Simulation summary

| compound | symmetry | case | functional | remark | result |
|---|---|---|---|---|---|
| orthorhombic BeSiN<sub>2</sub> | Pna2<sub>1</sub> | - | r²SCAN | - | electronic permittivity 4.27; ionic permittivity 4.17; refractive index 2.07; birefringence 0.042; reflectance below the gap 0.121; electronic polarisability 4.15 Å³ per formula unit |
| orthorhombic V<sub>2</sub>O<sub>3</sub>F | Imma | at a temperature of 300 K | r2SCAN+U | - | lattice thermal conductivity 16 W/(m K); isotopically pure lattice thermal conductivity 16 W/(m K); lattice thermal conductivity in 100 nm grains 11 W/(m K); lattice thermal diffusivity 5.4 mm²/s; isochoric heat capacity 2.98 MJ/(m³ K); heat capacity weighted anharmonic linewidth percent of frequency 1.1 |
| monoclinic BiGa<sub>2</sub>Al(BO<sub>3</sub>)<sub>4</sub> | C2 | - | r²SCAN | - | highest phonon frequency 1441 cm-1; highest longitudinal phonon frequency at gamma 1441 cm-1; mean phonon frequency 544 cm-1; Debye temperature of the mean phonon frequency 1044 K; widest phonon gap 180 cm-1; zero point energy 101.2 meV/atom |
| tetragonal CaCu<sub>2</sub>SiS<sub>4</sub> | I-42m | - | r²SCAN | - | strongest Raman line 285 cm-1; strongest Raman line percent of area 36; strongest Raman line efficiency 1100 ×10⁻⁹ per cm per sr; total Raman efficiency 3000 ×10⁻⁹ per cm per sr; mean electronic permittivity 6.14 |
| triclinic Ag<sub>9</sub>BS<sub>6</sub> | P1 | - | HSE06 + SOC | - | undoped Seebeck coefficient (900 K) -548 μV/K |
| monoclinic La(SO<sub>4</sub>)Cl | P2<sub>1</sub>/c | - | r²SCAN | - | electronic permittivity 3.15; ionic permittivity 9.09; refractive index 1.78; birefringence 0.028; reflectance below the gap 0.078; electronic polarisability 11.0 Å³ per formula unit |
| monoclinic RbAuBr<sub>4</sub> | P2<sub>1</sub>/c | electrons in the conduction band | r2SCAN + SOC | The undoped crystal's own electrons and holes change the coefficient by 10 μV/K or more up to 10¹⁸ per cm³ at 900 K, and the second set's often at heavier doping and lower temperature too. Those values hang on the gap, and on giving electrons and holes the same relaxation time. r2SCAN usually makes a gap too narrow. HSE06 gives these bands a gap of 2.38 eV | Seebeck coefficient at 300 K (doping 1e+18 per cm³) -718 μV/K; Seebeck coefficient at 300 K (doping 1e+19 per cm³) -519 μV/K; Seebeck coefficient at 300 K (doping 1e+20 per cm³) -320 μV/K; Seebeck coefficient at 300 K (doping 1e+21 per cm³) -115 μV/K |
| orthorhombic SrYAgSeS<sub>2</sub> | Cmcm | electrons in the conduction band | HSE06 + SOC | - | Seebeck coefficient at 900 K (doping 1e+18 per cm³) -627 μV/K; Seebeck coefficient at 900 K (doping 1e+19 per cm³) -430 μV/K; Seebeck coefficient at 900 K (doping 1e+20 per cm³) -238 μV/K; Seebeck coefficient at 900 K (doping 1e+21 per cm³) -88 μV/K |
| tetragonal AgIn<sub>4</sub>AlSe<sub>8</sub> | P-42m | at a temperature of 600 K | r2SCAN+rVV10 | - | frequency below which heat is carried in 100 nm grains (50%) 36 cm-1; frequency below which heat is carried in 100 nm grains (90%) 69 cm-1 |
| monoclinic Sc<sub>2</sub>S<sub>3</sub> | C2/m | - | r²SCAN | - | isochoric specific heat at 298 K 0.600 J/(g K) |
| cubic Na<sub>10</sub>EuSn<sub>12</sub> | I-43m | - | r2SCAN and PBEsol+U | - | strongest infrared line 151 cm-1; strongest infrared line's intensity 937 km/mol; total infrared intensity 3420 km/mol; highest polar longitudinal frequency 169 cm-1 |
| In2Sn3S7 | P21/m | - | HSE06 + SOC | - | undoped conductivity over relaxation time (best conducting, 600 K) 0.00053 ×10¹⁸ per Ω m s; undoped conductivity over relaxation time (best conducting, 900 K) 0.026 ×10¹⁸ per Ω m s; undoped conductivity over relaxation time (second, 600 K) 0.00029 ×10¹⁸ per Ω m s; undoped conductivity over relaxation time (second, 900 K) 0.011 ×10¹⁸ per Ω m s; undoped conductivity over relaxation time (third, 600 K) 0.00021 ×10¹⁸ per Ω m s; undoped conductivity over relaxation time (third, 900 K) 0.0077 ×10¹⁸ per Ω m s |